Within rev-vdW-DF2, the surface reaction SiH_ad → H_ad + Si_ad on the Ni termination of δ-Ni2Si(100) (unit cell with b < a < c) (remark: this method missed its lab check) is found to have an activation barrier from the adsorbed reactant of 0.22 eV.

Ti(NH)F2* dissociation into TiF2* and NH* on the N/Ti-terminated TiN(100) surface was studied in rev-vdW-DF2 (remark: this method missed its lab check; the barrier may be too low, as DFT didn't follow the whole path), where its activation barrier from the adsorbed reactant equals 2.48 eV.

Within optB88-vdW//rev-vdW-DF2, the reaction SiHCl2* → SiCl2* + H* on Si-terminated NiSi2(111) (remark: the same calculation in rev-vdW-DF2 missed its lab check) is found to have an activation barrier from the adsorbed reactant of 0.96 eV.

the reaction C2H5* → CH3* + CH2* on Al/Co-terminated CoAl(110) was studied in optB88-vdW//rev-vdW-DF2 (remark: the same calculation in rev-vdW-DF2 missed its lab check), where its activation barrier from the adsorbed reactant equals 1.13 eV.

the surface reaction CH3C(O)CHC(O)CH2O_ads → CH3C(O)CHC(CH2)O_ads + O_ads on single-crystal Cu(111) was studied in optB88-vdW//rev-vdW-DF2 (remark: the same calculation in rev-vdW-DF2 missed its lab check), where its activation barrier from the adsorbed reactant equals 0.94 eV.

Within optB88-vdW//rev-vdW-DF2, COOH* dissociation into CO* and OH* on the Ni/Si-terminated NiSi(111) surface (remark: the same calculation in rev-vdW-DF2 missed its lab check) is found to have an activation barrier from the adsorbed reactant of 0.55 eV.

Within rev-vdW-DF2, the reaction SiCl3F* → SiCl3* + F* on Ru/Si-terminated CsCl-type RuSi(110) (remark: this method missed its lab check; the path may rise further; only an estimate, as no saddle converged) is found to have an activation barrier from the adsorbed reactant of 0.70 eV and an energy of the transition state relative to the gas-phase reactant of 0.30 eV.

cyclo[CH(SiI)CHCHCHCH]* → cyclo[CH(Si)CHCHCHCH]* + I* on Co/Si-terminated CoSi(100) was studied in r²SCAN+rVV10//rev-vdW-DF2 (remark: the same calculation in rev-vdW-DF2 missed its lab check; the slab's lower magnetic state isn't used), where its activation barrier from the adsorbed reactant equals 0.86 eV.